First-principles data

Calculations on MoO2Br2 adsorbed on Si-terminated tetragonal MoSi2(112) with rev-vdW-DF2 (remark: this method missed its lab check on binding energies; some starts fell apart, so it may be short-lived) yield a harmonic free energy of adsorption at 10 Pa (200 °C) of -1.61 eV, a harmonic free energy of adsorption at 10 Pa (300 °C) of -1.32 eV and a harmonic free energy of adsorption at 10 Pa (400 °C) of -1.04 eV.
With r2SCAN+rVV10//rev-vdW-DF2, we obtain for the CH3CH2CH2CH3 adsorbate on the Al/Ni-terminated NiAl(110) facet (remark: the same calculation in rev-vdW-DF2 missed its lab check on binding energies) a harmonic free energy of adsorption at 10 Pa (200 °C) of 0.74 eV, a harmonic free energy of adsorption at 10 Pa (300 °C) of 0.96 eV and a harmonic free energy of adsorption at 10 Pa (400 °C) of 1.18 eV.